Computed values

| Formula | Symmetry | Case | Theory | Remark | Result |
|---|---|---|---|---|---|
| monoclinic As2Se3 | P21/c | interstitial Pt | DD-RSH-CAM | a lower state may be missing; this method missed its lab check | highest stable charge state 2 e; lowest stable defect charge state -2 e |
| GaAlSb2 | P-4m2 | interstitial H, an ordered alloy | HSE | a lower state may be missing | highest stable charge state 1 e; lowest stable defect charge state -1 e |
| Al7BN8 | Cm | Cd on B's site, an ordered alloy | HSE | a charge may not be stable; not checked against measurements | highest stable charge state 1 e |
| luzonite Ga$_3$AlAs$_4$ | P-43m | sodium at an interstitial site, alloy with an ordered atomic arrangement | HSE | a lower state may be missing; this method missed its lab check | highest stable charge state 1 e; lowest stable defect charge state 0.00 e |
| In$_3$AlAs$_4$ | P-43m | selenium substitutional on arsenic, alloy with an ordered atomic arrangement | DD-RSH-CAM | this method missed its lab check | highest stable charge state 1 e; lowest stable defect charge state 0.00 e |
| Mg$_3$CdTe$_4$ | P-43m | oxygen substitutional on tellurium, alloy with an ordered atomic arrangement | HSE | - | highest stable charge state 0.00 e |
| sphalerite-type CdTe | - | lanthanum substitutional on cadmium | HSE | this method missed its lab check | highest stable charge state 1 e; lowest stable defect charge state 0.00 e |
| cubic ZnS | - | ruthenium at an interstitial site | r2SCAN with HSE06 band edges | a lower state may be missing | highest stable charge state 2 e |
| rhombohedral perovskite LaAlO$_3$ | - | yttrium substitutional on aluminum | HSE | - | highest stable charge state 1 e; lowest stable defect charge state 0.00 e |
| Ga$_7$AlAs$_8$ | F-43m | oxygen at an interstitial site, alloy with an ordered atomic arrangement | DD-RSH-CAM | a lower state may be missing; a further charge may be stable; this method missed its lab check | highest stable charge state 0.00 e; lowest stable defect charge state -2 e |
| stibnite Sb2S3 | Pnma | Cd on Sb's site, on the 4c site with 6 S neighbours at a mean 2.84 Å | HSE | not checked against measurements | highest stable charge state 1 e; lowest stable defect charge state -1 e |
| HfZrO$_4$ | P2$_1$ | palladium substitutional on hafnium, alloy with an ordered atomic arrangement | DD-RSH-CAM | the carriers may be the host's own; a charge may not be stable | highest stable charge state 2 e |
| galena (PbS) | - | ruthenium substitutional on lead | r2SCAN+rVV10 with HSE06 band edges | a charge may not be stable; this method missed its lab check | highest stable charge state 3 e |
| ceria (CeO$_2$) | - | boron at an interstitial site | HSE | a lower state may be missing; a further charge may be stable; this method missed its lab check | highest stable charge state 3 e; lowest stable defect charge state 0.00 e |
| α-BeO | - | silver at an interstitial site | HSE | a lower state may be missing; the carriers may be the host's own; a charge may not be stable; a further charge may be stable; this method missed its lab check | highest stable charge state 3 e |